the Boltzmann equation for a metal (r²SCAN, scaled by Ziman's formula, with PBEsol's spin-orbit correction) run on YPtSn (Pnma) finished: ρph(77 K) from Ziman's formula (r2SCAN, with any SOC correction) = 7.42 μΩ cm